compound, space group, system, functional, remark, total magnetic moment per atom [μB/atom], lab value
TiV2MoO6, R3, under biaxial strain of -1.2% in the (11-20) plane, r2SCAN+rVV10, doubtful, 0.20, -
BaMn2Sb2O, P4/mmm, on the lattice of BaMn2As2O, GGA-PBEsol, -, 0.00, -
Cr2InGaO8, Imm2, on the lattice of Mo2InGaO8, HSE, -, 0.17, -
FeB, Cmcm, +2.25% shear strain between [100] and [001], rVV10+SOC, -, 0.72, "unstrained FeB (FeB type, Pnma): saturation moment per atom = 0.56 μB (bulk magnetic measurements)"
Ir2Ni, P-3m1, -, r2SCAN+SOC, -, 0.19, -
Sr3Cr2O6, I4/mmm, -, HSE, -, 0.55, -
HfMoS2Te2, P-3m1, -, HSE, -, 0.37, -
CaReF6, R-3m, at the lattice parameters of SrReF6, r2SCAN+rVV10, -, 0.38, -
Cu2NiI4, I-42m, -, r²SCAN, -, 0.00, -
Sr4ZnCuO6, C2/m, -, GGA-PBEsol, -, 0.08, -
NiZrF6, R-3, -, LDA, -, 0.25, -
Ir2NiAu2, R-3m, -, GGA-PBEsol, -, 0.02, -
B2 CoSi, -, +6.75% [001]/[110] shear strain, r²SCAN, -, 0.46, -
FeO, Cmc21, at the lattice parameters of CoO, SCAN+rVV10, -, 0.00, -
Cu2Sb-type MnAlGe, P4/nmm, at 5 GPa, HSE, -, 1.12, "MnAlGe (Cu2Sb type, P4/nmm) at ambient pressure: saturation moment per atom = 0.567 μB (spontaneous moment)"
CsNdS2, P63/mmc, at 2 GPa, r²SCAN, -, 0.75, -